DFT results

Task: estimate the r²SCAN result for RhPdAgIn (space group No. 216).
Answer: ε″ (interband, 3 eV) 9.9 and ε″ (interband, 5 eV) 5.3

Q: What does r²SCAN give for NiPd4Cu (space group P4/mmm)?
A: The normalized volume derivative of the magnetic moment, (V/M)(dM/dV) is 0.20 and the bulk modulus (K) is 182 GPa.

Q: What does HSE06 give for NaMgNiAtO6 (space group P312)?
A: The computed band gap is 2.3 eV.

Q: What does r²SCAN give for MoMn$_2$GeN (space group No. 123)?
A: The density of states at the Fermi level is 0.55 per eV per atom.

Q: What does r²SCAN give for SrMgBiH (space group P4/nmm)?
A: The CBM effective mass is 0.35 mₑ.

Task: estimate the r²SCAN result for calcium magnesium nitride (CaMg$_2$N$_2$) (space group No. 164).
Answer: E$_f$ -1.0 eV per atom

Q: What does HSE06 give for K$_2$FeIrO$_6$ (space group No. 225)?
A: The max. abs. magnetic moment per Fe atom (within atomic spheres) is 3.97 μB, the max. abs. magnetic moment per Ir atom (within atomic spheres) is 0.72 μB and the max. abs. magnetic moment per O atom (within atomic spheres) is 0.24 μB.

Task: estimate the HSE06 result for Ca$_2$CrVO$_6$ (space group No. 14).
Answer: computed band gap 2.0 eV

Task: estimate the r2SCAN shifted to the HSE06 gap result for MgBe$_2$S$_3$ (space group No. 9).
Answer: static refractive index n(0) 2.14, optical dielectric constant 4.58, refractive index at 589 nm 2.20, optical birefringence (λ → ∞) 0.007, birefringence (λ = 589 nm) 0.008 and Abbe number 29

Task: estimate the r2SCAN+rVV10 result for CaYAgTe$_3$ (space group No. 11).
Answer: electron density-of-states effective mass 0.48 mₑ, 300 K effective density of conduction-band states N$_C$ 8.3e+18 cm^-3, energy offset of the second conduction band from the first 0.27 eV, hole eff. mass 0.46 mₑ, m*$_{DOS}$,h 0.77 mₑ and 300 K effective density of valence-band states N$_V$ 1.7e+19 cm^-3

Task: estimate the r²SCAN result for Y$_4$MgIn$_3$ (space group No. 139).
Answer: ε″ (interband, 0.5 eV) 6.0, ε″ (interband, 0.75 eV) 12, ε″ (interband, 1 eV) 32, ε″ (interband, 1.25 eV) 33, ε″ (interband, 1.5 eV) 38 and ε″ (interband, 2 eV) 24

Q: What does r²SCAN give for Ba$_2$ZnTeO$_6$ (space group No. 225)?
A: The per-atom electron population of the occupied Ba(5p) states is 5.9, the band center ε_5p − E$_{VBM}$ of occupied Ba states is -10.08 eV, the per-atom electron population of the occupied Zn(3d) states is 9.9, the band center ε_3d − E$_{VBM}$ of occupied Zn states is -4.63 eV, the per-atom electron population of the occupied Te(5s) states is 0.7 and the band center ε_5s − E$_{VBM}$ of occupied Te states is -9.28 eV.

Task: estimate the r2SCAN+rVV10 shifted to the HSE06 gap result for CsInSnBr$_6$ (space group No. 149).
Answer: static refractive index n(0) 1.88, optical dielectric constant 3.54, refractive index at 589 nm 1.95, optical birefringence (λ → ∞) 0.041, birefringence (λ = 589 nm) 0.049 and Abbe number 17

Q: What does r2SCAN+rVV10 give for C$_2$H$_{10}$BGa (space group No. 19)?
A: The effective hole mass along the crystallographic c axis is 15 mₑ, the m$_h$* along a is 19 mₑ and the hole eff. mass (b direction) is 31 mₑ.

Q: What does HSE06 give for Li$_2$YScSe$_4$ (space group No. 10)?
A: The computed smallest valence-to-conduction band separation at the same k-point is 2.23 eV, the bandgap calculated with spin–orbit coupling (SOC) is 2.05 eV and the computed spin-orbit-corrected direct band-gap energy is 2.08 eV.

Task: estimate the r²SCAN result for La$_8$GaSn$_2$ (space group No. 12).
Answer: average QTAIM atomic volume of La 30.3 Å³, average QTAIM atomic volume of Ga 34.5 Å³ and average QTAIM atomic volume of Sn 41.1 Å³